Computed values

1. B- and P-doped silica glass with B:P:Si = 3:2:14 (simulated as Si28B6P4O75), reaction B-O + HBr → B-Br + H-O of one molecule with one B-O bond, reacted state of one typical bond of 1.36 Å, first shell of 3 O around the attacked B and 1 B + 1 Si around the departing O, whose bond angle is 137°: r²SCAN+rVV10 (remark: the glass is a bond-switching model; the attacked bond doesn't fully break) d(B–O) between the attacked and leaving atoms 1.55 Å, r(B_attacked–Br_molecule) 2.19 Å, d(Br_molecule–H_transferred) 2.83 Å, internuclear distance r from the migrating H to the leaving-group O 1.04 Å